monoclinic Ba2BiO6Sb, (010) face, 6.0 Å thick film by r2SCAN meta-GGA → surface formation energy 0.76 J/m²
Mg5Si3 [I4/mcm, #140], Mg-site Pb (5-fold site), sublattice concentration 1/40 by GGA-PBEsol → average DOS within approximately ±0.4 eV of the Fermi level 0.341 states/eV per atom
MgB2F8 [C2/m], neutral B vacancy, 33-atom cell by optB88-vdW → net spin magnetization integrated over the cell 1 Bohr magnetons, highest spin magnetic moment among all atomic sites 0.502 Bohr magnetons
Np2Se5 [P42/nmc], (001) surface, 10.3 Å film by GGA-PBEsol → calculated electronic band gap 0.00 eV
N2SbU2 [I4/mmm, #139], (100) face, 3.8 Å thick film by GGA-PBEsol → ⟨d_NN⟩ 2.331 Å, film thickness (nucleus to nucleus) 3.352 Å, separation of the closest pair of atoms 2.148 Å
N5Zr6 [C2/m, #12], (110) face, 4.6 Å thick film by HISS → work function 3.38 eV
AsCoNb4 [P4/mcc, #124] by SevenNet-l3i5 (machine-learned potential) → lowest ω_opt(Γ) (< 0 if imaginary) 61.63 1/cm
Au2CNRh2Sr4 [I4/mmm, #139] by HSE06 hybrid DFT → average DOS within approximately ±0.4 eV of the Fermi level 0.259 states/eV per atom, G_VRH 34.82 GPa, aggregate Young's modulus Y (VRH) 89.22 GPa, maximum phonon frequency at Γ (simulation cell) 858.0 1/cm, ΔE_mix vs. P4/mmm Sr2RhAuN and P4/mmm Sr2RhAuC -38.41 meV per atom, Poisson's ratio (Hill) 0.281
KO2Y [P63/mmc, #194], (11-20) face, 3.4 Å thick film by DFT-LDA (remark: doubtful: it includes the strain energy of another functional's geometry) → surface formation energy 1.01 J/m²
PbCd5S3Se3 [Cm], neutral Cd vacancy (site 3 of 5), 36-atom cell by HSE06 hybrid DFT → calculated largest spacing between adjacent energy levels near the Fermi level 0.594 eV, calculated ε(lowest unoccupied) − ε(highest occupied) 0.460 eV, net spin magnetization integrated over the cell 2 Bohr magnetons, highest spin magnetic moment among all atomic sites 0.283 Bohr magnetons
CsK3Mg2Pb2 [Pm, #6] by HSE06 hybrid DFT → calculated ε(lowest unoccupied) − ε(highest occupied) 0.193 eV
InGeGaTe3 [P3m1], (11-20) surface, 8.4 Å film by r2SCAN meta-GGA → work function 4.56 eV
SnPtO4, neutral O vacancy (next to 1 Pt and 2 Sn) in a sheet, 36-atom cell by GGA-PBEsol (remark: doubtful) → electron affinity (EA) 5.37 eV
C3MoTi3 [Cmcm, #63], C-site S (site 2 of 2), sublattice concentration 1/12 by HSE06 hybrid DFT → average DOS within approximately ±0.4 eV of the Fermi level 0.268 states/eV per atom
Sr5Ta3SbO15 [P3m1] by GGA-PBEsol → hole effective mass (harmonic mean over directions) 1.597 m0
wolframite-type MoNiO4, Mo-site Ir, sublattice concentration 1/4 by GGA-PBEsol (remark: not the ground state) → net spin magnetization integrated over the cell 6.989 Bohr magnetons, highest spin magnetic moment among all atomic sites 1.298 Bohr magnetons